Computed values

| formula | symmetry | system | functional | remark | energy of formation [eV] |
|---|---|---|---|---|---|
| V2O5 (vanadium(V) oxide) | Fdd2 | neutral H_i, oxygen-rich, 28 atoms/cell | WC | doubtful: it includes the strain energy of another functional's geometry | -0.19 |
| Hf2AgZn2 | P4/mbm | neutral v_Hf, vs. pure elements, 30 atoms/cell | HSE06 | doubtful: it includes the strain energy of another functional's geometry | 2.84 |
| Zr3PtNi2Zn3 | P31m | neutral Zr_Ni, vs. pure elements, 27 atoms/cell | HSE06 | doubtful: it includes the strain energy of another functional's geometry | 3.07 |
| HfCoIn5 | P4/mmm | neutral v_In (12-fold site), vs. pure elements, 28 atoms/cell | MACE-MPA-0 (machine-learned potential) | - | 0.45 |
| Ca3ZrTa3N8 | R-3m | neutral v_Ca, vs. pure elements, 30 atoms/cell | r²SCAN+SOC | doubtful: it includes the strain energy of another functional's geometry | 2.65 |
| SrRu2GeAs | I4mm | neutral Sr vacancy, 25-atom cell, from the pure elements | HSE06 | doubtful: it includes the strain energy of another functional's geometry | 3.96 |
| FeIr6Pt | P4/mmm | neutral v_Ir (next to 8 Ir and 4 Pt), vs. pure elements, 32 atoms/cell | optB86b-vdW | doubtful: it includes the strain energy of another functional's geometry | 1.16 |
| Pd3Cu3Sn2 | Pmm2 | neutral Pd vacancy (site 2 of 2), 32-atom cell, from the pure elements | PET-MAD-S 1.6 (machine-learned potential) | - | 1.01 |
| MgLa2FeO6 | R-3 | neutral O vacancy, 40-atom cell, from the pure elements | PBEsol | doubtful | 3.84 |
| ordered Zr0.5Ti0.5Sb | P21 | neutral Zr_Sb (next to 6 Sb, 3 Ti and 4 Zr), vs. pure elements, 32 atoms/cell | r2SCAN | - | 1.41 |
| YSO | Cmce | neutral v_O, vs. pure elements, 36 atoms/cell | PBEsol | doubtful: it relaxed to a cell whose proportions differ from the given one's by over 8% | 6.42 |
| SrCa2Ga2 | P4/mbm | neutral Ca-on-Sr antisite, 30-atom cell, from the pure elements | r2SCAN | - | -0.18 |
| TiW2NbSe8 | P-6m2 | neutral v_W, vs. pure elements, 36 atoms/cell | LDA | doubtful: it includes the strain energy of another functional's geometry | 4.96 |
| ScFe2SnO6 | R3 | neutral Fe_Sc, vs. pure elements, 40 atoms/cell | PBEsol | - | 5.65 |
| TiSn3S4Se4 | Pm | neutral v_S (site 1 of 4), vs. pure elements, 24 atoms/cell | PET-MAD-S 1.6 (machine-learned potential) | doubtful: it includes the strain energy of another functional's geometry | 1.82 |
| ordered Hg0.4Zn0.6Se | Cm | neutral Hg_Se (site 2 of 3), vs. pure elements, 30 atoms/cell | PBEsol | - | 2.21 |